First-principles data

Calculations on a bilayer of ZrSSe (Se-Zr-S from the bottom) on HfSe2 in AbC BcA stacking (sites lettered from the bottom, anions in capitals, strained to a common lattice) with HSE06-D3(BJ) on r2SCAN+rVV10 geometries (remark: not checked against measurements) yield an electrostatic potential step Δφ across the slab (vacuum above minus below) of 53.0 mV. With r2SCAN, we obtain for Si$_3$Ge (space group P-4m2) in which Pb replaces 2.08% of the Si atoms (7.5×10²⁰ cm⁻³) (ordered alloy, periodic array of neutral dopants, site beside 2 Si and 2 Ge, at the undoped r2SCAN lattice, site symmetry mm2, no spin-orbit coupling) (remark: not checked against measurements; another form is close in energy, and other methods may prefer it) an electron–dopant scattering potential (rms matrix element × cell volume) for states 0.57 Å⁻¹ apart and 0.21 eV from the band edge of 44 eV Å³. With r2SCAN+rVV10, we obtain for an I atom (in H2ISi; bonded to Si; accepting 2 H bonds from O) of reacted SiH2I2 (split into H2ISi (on O) and I (on Ti)) on hydroxylated (001) face of anatase-phase TiO$_2$ bearing 4.7 terminal OH groups per square nanometer (coverage 0.78 per nm²) (remark: the real surface's full reconstruction is left out; other products may be lower) a bonded I–Si distance of 2.54 angstrom, a shortest HB length r$_{HB}$ (H to acceptor, accepted from O–H) of 2.63 angstrom and a height along the surface normal, measured from the adsorbate-free slab's topmost heavy atom of 2.4 angstrom. Calculations on an ordered monolayer of the phosphonic acid C12H27O3P (R-PO(OH)2 → RPO3H* + ½ H2, R = dodecyl) on clean Ru(0001) (3.17 molecules per nm², 1 per cell) with optB88-vdW on rev-vdW-DF2 geometries (remark: this kind of calculation missed its lab check; such changes were mostly too negative; noisy by about 0.05 eV) yield a work-function modification Δϕ due to the coating of -2.04 eV. Calculations on an ordered monolayer of the thiol C11H25NS (R-SH → RS* + ½ H2, R = 11-aminoundecyl) on clean Ni(111) (3.85 molecules per nm², 1 per cell) with rev-vdW-DF2 yield a count of tail torsion angles in the gauche state of 0 per cell, an avg. no. of bonds to substrate of 3 per molecule and an average S(molecule)–Ni(surface) bond distance of 2.19 angstrom. Calculations on a shorted capacitor of wurtzite Al0.67Sc0.33N (0001) between Ti-ended TiN(111) electrodes (8 cation planes thick, ordered alloy with zigzag chains of the rarer cation, rock-salt TiN strained to fit the film, abrupt single-domain model, with Pt in place of the metal of the electrode's first plane at its top interface, polarized away from the top interface) with HSE06 band edges on the r2SCAN+rVV10 line-up (remark: this method missed its lab check; the electrode is strained by up to 5.6%; an electrode reconstructed) yield an electron barrier height for polarization directed away from the interface of 2.03 eV, a Φ$_n$ (P pointing toward the interface) of 2.07 eV, a depth of the valence-band maximum below the electrode Fermi level (P away from the interface) of 2.20 eV and a hole SBH at the interface on the head side of the polarization vector of 2.16 eV. Calculations on an O atom (neighbours In at 2.06 Å (which has 5 O), In at 2.08 Å (5 O), In at 2.08 Å (5 O); 2.52 Å from the defect) at an O vacancy (charge +2; the missing O was bonded to 4 In; nearest metals In at 2.4 Å, In at 2.4 Å, In at 2.4 Å, In at 2.5 Å and In at 3.1 Å) in amorphous In2O3 with r2SCAN (remark: not checked against measurements; a learned potential made the glass; without the cell's charged background, about 0.2 eV higher per unit of positive charge; with the core hole its sign may differ) yield an initial-state ΔBE(O 1s) vs. the O mean in the defect-free film of 0.12 eV and an initial-state O 1s core-level shift (CLS) from the same atom's binding energy in the pristine structure of 0.65 eV. With HSE06 on r2SCAN geometries, we obtain for phosphorus-doped ZnSe (F-43m) with a dopant concentration of 6.9×10²⁰ atoms/cm³ (3.12% of the selenium replaced) (periodic array of neutral dopants, at the undoped r2SCAN lattice, no spin-orbit coupling) (remark: not checked against measurements) a valence band maximum minus Fermi energy for the pristine crystal with an equal number of holes in the rigid-band picture of 0.147 eV and an electronic density of states at E$_F$ from the undoped band structure, held rigid with the same number of valence band holes of 7.1e+21 per eV per cm³. Calculations on Be hopping between interstitial positions in quartz-type germanium oxide (path: the lowest for long-range travel along one line, charge +2) with r2SCAN (remark: not checked against measurements) yield a lowest principal value of the elastic dipole difference, saddle point minus orientation-averaged ground state (positive = expansive) of -0.7 eV, a middle principal value of the elastic dipole difference between the transition state and the orientational average of the ground state, positive for expansion of 0.0 eV and a largest principal value of the saddle-point elastic dipole tensor relative to the orientationally averaged ground-state dipole tensor (positive for lattice expansion) of 1.6 eV. Calculations on the first transition state in the aqueous cleavage of the Ge-Ge bond of Ge(OGeH3)(GeH3)2-GeH3 (a cluster model of germanium under its native oxide) by HF (3 further explicit waters, etchant at 1 mol/L, direct path with no adduct; at this point: Ge-F forms, Ge-Ge breaks and H transfer) with B3LYP-D4/C-PCM yield a Ge–Ge_LG distance (LG: leaving group) of 3.341 angstrom, a modulus of the imaginary frequency ω$_i$ of 102 cm^-1, a d(Ge–F) of the forming bond of 1.866 angstrom and an angle between the incoming and leaving groups at the reaction center of 173 degrees. With PBEsol on rescaled r2SCAN geometries, we obtain for a self-supporting film (orientation (0001), thickness 1.96 nm) of tantalum heminitride in P$\bar{3}$m1, no. 164 (12 atomic layers, both faces Ta-terminated and cut 1.26 Å above the next N layer, 300 K, current along [1-100]) (remark: not checked against measurements) a Sharvin conductance per width G$_{Sh}$/W at a Fermi-level offset of -0.2 eV of 16.2 G₀/nm, a Sharvin conductance per width G$_{Sh}$/W at a Fermi-level offset of -0.1 eV of 16.5 G₀/nm, a Sharvin conductance per width G$_{Sh}$/W at a Fermi-level offset of +0.1 eV of 14.9 G₀/nm and a Sharvin conductance per width G$_{Sh}$/W at a Fermi-level offset of +0.2 eV of 15.0 G₀/nm. Calculations on the aqueous cleavage of the Si-O bond of SiF-O at a corner of the cube Si8O12, whose other corners bear H (a cluster model of SiO2) by water (3 further explicit waters, in pure water, associative path) with PBE0-D3(BJ)/SMD//B3LYP-D4 (remark: this method missed its lab check) yield a largest free energy barrier at 25 °C measured from the reactants or any preceding minimum of 67.5 kJ mol⁻¹ and a log10 of the pseudo-first-order Eyring rate constant per bond in s⁻¹ at 25 °C in pure water of 1.0. With B2GP-PLYP-D3(BJ)//ωB97X-D3(BJ), we obtain for the gas-phase ion-pair formation e⁻ + TiH(vinyl)3 → Ti(vinyl)3⁺ + H⁻ + e⁻ (remark: not checked against measurements) a minimum energy thermochemically required for the reaction at 0 K of 8.04 eV. Calculations on Nb randomly substituted for Rh in metallic rhodium in Fm$\bar{3}$m, no. 225 (2.9 per 100 lattice sites, atoms at rest, averaged over directions) with r2SCAN + Kubo-Greenwood on PBEsol geometries yield an electrical resistivity in the T → 0 limit of 7.6 μΩ cm and a residual resistivity per unit defect concentration of 2.6 μΩ cm per % of sites. With rev-vdW-DF2, we obtain for the Langmuir–Hinshelwood step SiH$_4$* + Br* → SiH$_3$* + HBr* on the Si-terminated (10$\bar{1}$1) plane of hexagonal-phase MoSi$_2$ a r(Si···H) of the scissile bond in the transition structure of 1.81 angstrom, a H–Br distance in the transition state, forming bond of 1.77 angstrom, a magnitude of the TS imaginary frequency with the slab atoms held fixed of 796 cm^-1, a q$_{Bader}$(ads) at the TS of -0.25 e and a zero-point vibrational energy correction to the forward reaction barrier of -0.10 eV. With r2SCAN+rVV10//rev-vdW-DF2, we obtain for Ni(dmap)2 adsorbed on Ni/Si-terminated NiSi(111) precovered with 3.9 I per nm² (1.54 nm² cell, dmap: 1-dimethylamino-2-propoxide) (remark: the same calculation in rev-vdW-DF2 missed its lab check on clean surfaces; an adsorbed state may be short-lived) a change in adsorption energy relative to the clean surface (positive = weaker binding) of 0.91 eV. Calculations on a threefold-coordinated C adatom in a hollow site, bonded to three Si and carrying a dangling bond, near SiO$_2$ on the polar faces of 4H-SiC (model 3) (0.5 Å into the amorphous SiO2 from interface 1, the Si face, (0001), of 4H-SiC against SiO2, total charge 0, reaction: C• + H2 → C-H + H) with HISS (remark: one path at one site in one model; the reactants have a lower arrangement; the same calculation in HSE06 missed its lab check) yield a forward reaction barrier of 0.19 eV. With PBEsol, we obtain for rutile TiO$_2$ codoped with 2 Y_Ti and 1 W_Ti per 16 f.u. (lowest arrangement found, stress-free, space group P1, the ideal rutile cell's axes a ≤ b) (remark: not checked against measurements; the rutile cell can't hold a distortion that may lower it) a lattice parameter along the a axis of 4.637 angstrom, a cell length b of 4.657 angstrom, a c-axis lattice constant of 3.033 angstrom, a V$_f$.u. of 32.75 Å³ and a maximum absolute deviation of the lattice angles α, β, γ from 90° of 1.0 degrees. With r2SCAN, we obtain for oxygen-doped AlSb (F-43m) with a dopant concentration of 5.4×10²⁰ atoms/cm³ (3.12% of the antimony replaced) (periodic array of neutral dopants, at the undoped r2SCAN+rVV10 lattice, site symmetry 3m, no spin-orbit coupling) (remark: not checked against measurements) a computed mean energy of the in-gap dopant band (minority spin, VBM = 0) of 0.99 eV, a computed minority-spin in-gap impurity band minimum (energy above the VBM) of 0.56 eV, a computed energy above E$_v$ of the top of the minority-spin impurity band in the band gap of 1.12 eV, an in-gap impurity band (IB) occupancy for minority spin of 1 %, an O-projected weight of the in-gap impurity band (minority spin) of 8 % and a combined contribution of the sites adjacent to the O dopant to the spin-minority defect band in the gap of 23 %. With r2SCAN+rVV10, we obtain for one Ar atom in Y$_2$Si$_2$O$_7$ in the amorphous state (at one cell's bottleneck, in a ring of 3 Y, 3 Si and 6 O atoms, centred 1.81 Å from the nearest atom of the undisturbed glass, closest contact Ar to O 2.54 Å) (remark: a learned potential made the glass; bonds of the glass change) a length of the activated jump of 3.3 angstrom, a Δr$_{max}$ of the glass atoms (initial to final state of the jump) of 0.8 angstrom, a diffusion barrier of that individual hop from its less stable site, with coarser settings of 0.09 eV and an energy barrier for that single jump from its lower-energy side at coarser settings of 2.62 eV. Calculations on a Si dangling bond (backed by three O) near the interface of SiO2 on Si(001) (3.1 Å into the amorphous SiO2 from interface 1, total charge 0, reaction: Si-Cl + H2O → Si-OH + HCl) with HISS (remark: one path at one site in one model; the reactants have a lower arrangement; the products have a lower arrangement; not checked against measurements) yield a ΔE = E$_{final}$ − E$_{initial}$ of -0.54 eV. Calculations on diffusion of the pair of substitutional S and a vacancy on Ni sites along the Σ5 (210)[001] symmetric tilt grain boundary in CsCl-type NiAl with PBEsol (remark: not checked against measurements) yield a segregation energy relative to the same defect in bulk NiAl (negative = favourable) of -1.64 eV. Calculations on the etch step (*N)2(*NH)Si(NH2) + HF(g) + H2O(g) → (*N)2(*NH)SiF + H2O(g) + NH3(g) (HF replacing NH2, with H2O as the proton's relay) on a-Si$_3$N$_4$ with 4.3 NH$_2$/nm² and 4.3 NH/nm² (at the Si that starts bonded to N at 1.71, N at 1.71, N at 1.81 and N at 1.85 Å, whose 1.71 Å bond breaks, 1.16 nm² cell) with r2SCAN+rVV10 (remark: its edge-sharing tetrahedra may be unusually reactive; one patch of a glass that a learned potential made; one site of one small amorphous model; the surface is metastable, as it has a lower form) yield a bond length d_Si–F in the product for the bond formed in the reaction of 1.61 angstrom. Calculations on CH$_2$C* → CH$_2$* + C* on Al-terminated Ni$_2$Al$_3$(10$\bar{1}$1) with harmonic transition-state theory on RPBE//rev-vdW-DF2 yield a decadic logarithm of the forward rate coefficient in s⁻¹ at 200 °C of -4.9, a decadic logarithm of the forward rate coefficient in s⁻¹ at 300 °C of -1.7, a decadic logarithm of the forward rate coefficient in s⁻¹ at 400 °C of 0.6 and a log₁₀(k_−1/s⁻¹), reverse step, per site with θ = 1 for each reacting adsorbate, T = 300 °C of -5.4. With spin-polarized r2SCAN+rVV10 on geometries relaxed without spin, we obtain for (001)-oriented polar orthorhombic Hf$_{0.5}$Zr$_{0.5}$O$_2$ (space group Pca2_1) between short-circuited titanium-terminated TiN(111) electrodes (8 cation planes thick, ordered alloy, rock-salt TiN strained to fit the film, abrupt single-domain model, polarization counted from cubic fluorite, with Ru in place of the metal of the electrode's first plane at its top interface) (remark: not checked against measurements) an up-polarity energy with respect to down polarity of -1.22 J/m². Calculations on cleavage of Si(SiH$_3$)$_2$(OH)-H at the Si-H bond by OH⁻ in the presence of N(CH$_3$)$_4$⁺ in aqueous solution, as a model of silicon (3 further explicit waters, etchant at 1 mol/L, its parts already together, associative path) with r2SCAN-D4/SMD//B3LYP-D4 (remark: this method missed its lab check; no saddle was found, so a constrained structure stands in for it) yield a Gibbs energy at 25 °C of the second transition state, where the silicon–hydrogen bond breaks, referenced to infinitely separated reactants of 36.9 kJ mol⁻¹. With HSE06 on r2SCAN+rVV10 geometries, we obtain for N-doped HfS$_2$ (P3̅m1), 2.08% N_S, 6.2×10²⁰ cm⁻³ (bulk layered crystal, periodic array of neutral dopants, at the undoped r2SCAN+rVV10 lattice, no spin-orbit coupling) (remark: not checked against measurements) a band velocity renormalization v/v$_{undoped}$ at the Fermi surface (corrected for Brillouin-zone folding) of 0.97, a Fermi-surface spectral weight of the unfolded band of 94 %, a nitrogen admixture in the band at the Fermi energy of 0.4 % and a projected weight of the undoped band on the atom to be replaced, at the Fermi surface of 2.0 %. With RPBE//rev-vdW-DF2, we obtain for the reaction Cu(dmap)2* → Cu(dmap)* + dmap* on Al-terminated θ-CuAl2(001) precovered with 21.9 Cu per nm² (1.83 nm² cell, dmap: 1-dimethylamino-2-propoxide) (remark: the layer has a lower arrangement that the search missed; the saddle has no imaginary mode on a rigid slab; the layer rearranges into a lower form than its reference; the layer is metastable) a saddle-point energy with respect to the gaseous reactant of -1.57 eV. With PBEsol (partly with r2SCAN force constants) + T-matrix and Boltzmann transport, we obtain for Sn on Zn's site in ZnTe in F-43m (neutral, Sn relaxed off the site, like an interstitial beside a vacancy, 1e20 defects/cm³) (remark: the same calculation in r2SCAN missed its lab check) a LTC at 300 K with the defect modelled solely by its mass difference ΔM of 19.0 W m-1 K-1 and a lattice thermal conductivity κ$_L$ at 300 K including only the force-constant perturbation of the defect of 8.53 W m-1 K-1. Calculations on an O atom (bonded to 2 Ga and 1 Zn at 1.81 to 1.88 Å) in amorphous ternary oxide containing gallium and zinc in a mole ratio of 2 to 1 (defect-free, quenched sample 5) with HSE06 on r2SCAN geometries (remark: such values missed their lab check; a learned potential made the glass) yield a ¹⁷O quadrupolar coupling constant C_Q of 4.23 MHz. Calculations on bilayer CdBr$_2$ (parallel, AbC BcA stacking) (sites lettered from the bottom, anions in capitals) with optB86b-vdW (remark: not checked against measurements) yield a valence band edge E$_v$ relative to the vacuum above the top surface of -7.267 eV and a CBM energy referenced to the top-surface vacuum level of -4.303 eV. Calculations on an O atom (bonded to 1 In and 2 Ga; 3.74 Å from the defect) at an O vacancy (charge 0; the missing O was bonded to 1 In and 2 Ga; nearest metals Ga at 1.4 Å, In at 1.9 Å, Ga at 2.2 Å, In at 3.6 Å and Ga at 3.7 Å) in amorphous ternary oxide containing indium and gallium in a mole ratio of 1 to 1 with r2SCAN (remark: not checked against measurements; a learned potential made the glass; with the core hole its sign may differ) yield an initial-state ΔBE(O 1s) vs. the O mean in the defect-free film of 0.29 eV and an initial-state O 1s core-level shift (CLS) from the same atom's binding energy in the pristine structure of -0.01 eV.